Computed values

We ran r2SCAN on Dy4Ni2InGe4 (C2/m) and found that its indium 5p occupation number per atom is 2.1, its occupied In 5p band centre relative to EF is -2.94 eV, its germanium 4s occupation number per atom is 1.3, its occupied Ge 4s band centre relative to EF is -8.97 eV, its germanium 4p occupation number per atom is 3.0 and its occupied Ge 4p band centre relative to EF is -2.94 eV.
We ran r2SCAN on NaBi3O4Cl2 (Amm2) and found that its bismuth 6s occupation number per atom is 1.7, its Bi 6s-band center vs. VBM (occupied states) is -8.02 eV, its bismuth 6p occupation number per atom is 1.4, its Bi 6p-band center vs. VBM (occupied states) is -3.07 eV, its oxygen 2p occupation number per atom is 5.0 and its O 2p-band center vs. VBM (occupied states) is -2.17 eV.
We ran r2SCAN+rVV10 on Cs2Te5 (Cmcm) and found that its cesium 5p occupation number per atom is 6.0, its Cs 5p-band center vs. VBM (occupied states) is -8.77 eV, its tellurium 5s occupation number per atom is 1.9, its Te 5s-band center vs. VBM (occupied states) is -10.95 eV, its tellurium 5p occupation number per atom is 4.3 and its Te 5p-band center vs. VBM (occupied states) is -2.43 eV.
We ran r2SCAN on Ag2AuAl (C2/m) and found that its silver 4d occupation number per atom is 9.8, its occupied Ag 4d band centre relative to EF is -5.27 eV, its gold 5d occupation number per atom is 9.7, its occupied Au 5d band centre relative to EF is -5.05 eV, its aluminum 3p occupation number per atom is 2.6 and its occupied Al 3p band centre relative to EF is -4.03 eV.
When MoMn2 (Fd-3m) is calculated with r2SCAN, the molybdenum 4d occupation number per atom is 5.4, the occupied Mo 4d band centre relative to EF is -2.11 eV, the manganese 3d occupation number per atom is 5.7 and the occupied Mn 3d band centre relative to EF is -2.92 eV.
We ran r2SCAN+U on LiAc3V2O9 (C2) and found that its oxygen 2p occupation number per atom is 4.8 and its O 2p-band center vs. VBM (occupied states) is -3.64 eV.
When Ni2Rh4GaAl (P4/mmm) is calculated with r2SCAN, the nickel 3d occupation number per atom is 8.6, the occupied Ni 3d band centre relative to EF is -2.44 eV, the rhodium 4d occupation number per atom is 8.4, the occupied Rh 4d band centre relative to EF is -2.96 eV, the gallium 4s occupation number per atom is 1.2 and the occupied Ga 4s band centre relative to EF is -7.47 eV.
We ran r2SCAN on Ni4Al3Si (P4/mmm) and found that its nickel 3d occupation number per atom is 9.0, its occupied Ni 3d band centre relative to EF is -2.61 eV, its aluminum 3p occupation number per atom is 2.4, its occupied Al 3p band centre relative to EF is -4.71 eV, its silicon 3p occupation number per atom is 3.0 and its occupied Si 3p band centre relative to EF is -5.66 eV.
We ran r2SCAN on La2RhPdZn (P21/m) and found that its lanthanum 5d occupation number per atom is 2.2, its occupied La 5d band centre relative to EF is -2.22 eV, its lanthanum 4f occupation number per atom is 0.2, its occupied La 4f band centre relative to EF is -2.00 eV, its rhodium 4d occupation number per atom is 8.4 and its occupied Rh 4d band centre relative to EF is -2.56 eV.
We ran r2SCAN on NbMn2Pt (P4/mmm) and found that its niobium 4d occupation number per atom is 4.4, its occupied Nb 4d band centre relative to EF is -2.55 eV, its manganese 3d occupation number per atom is 5.6, its occupied Mn 3d band centre relative to EF is -2.72 eV, its platinum 5d occupation number per atom is 9.0 and its occupied Pt 5d band centre relative to EF is -3.91 eV.
We ran r2SCAN on V12Sn3Bi (Pmmm) and found that its vanadium 3d occupation number per atom is 4.0, its occupied V 3d band centre relative to EF is -1.42 eV, its tin 5s occupation number per atom is 1.3, its occupied Sn 5s band centre relative to EF is -8.58 eV, its tin 5p occupation number per atom is 3.2 and its occupied Sn 5p band centre relative to EF is -3.41 eV.
When C10H10ClN3O2S (P-1) is calculated with r2SCAN+rVV10, the carbon 2p occupation number per atom is 2.8, the C 2p-band center vs. VBM (occupied states) is -5.44 eV, the hydrogen 1s occupation number per atom is 0.7, the H 1s-band center vs. VBM (occupied states) is -5.99 eV, the oxygen 2p occupation number per atom is 4.4 and the O 2p-band center vs. VBM (occupied states) is -3.81 eV.